Simulation summary

According to RPA@r²SCAN, Cr2CoB2 (Immm) has a formation energy of -0.3 eV/atom.
According to PBEsol+DMFT, Ni2TeSe3S3 (P31m) (1 + 1 superlattice) has a max. long-lived d moment (PM state) of 0.161 μ_B, a largest instantaneous d-shell magnetic moment of 1.106 μ_B and a quasiparticle mass enhancement factor m*/m_b of 1.184.
According to r²SCAN, Ga2VPO8 (P-4) (1 + 1 superlattice) has a theoretical band gap of 3.9 eV.
According to HSE06, RbO (Cmce) has a strong-absorption onset (α = 10 μm⁻¹) of 4.458 eV, a reflectance (589 nm) of 5.811 %, a n at 589 nm of 1.635, an absorption index k at 589 nm of 0.000, a n at 193 nm of 1.704 and an absorption index k at 193 nm of 0.088.
According to TPSS, Zr2WSiGe (Pmc21) (2 + 2 superlattice) has a theoretical band gap of 0.0 eV.
According to r²SCAN, Fe2Co4AlGa (P4/nmm) (2 + 2 superlattice) has a cell volume per atom of 11 Å³/atom.
At the r²SCAN level, Fe2CoNi2Ir7 (Cmmm) (1 + 1 superlattice) (remark: doubtful) shows a formation energy of 0.0 eV/atom.
According to r²SCAN, PdRu (P-3m1) (4 + 4 superlattice) has a cell volume per atom of 14 Å³/atom.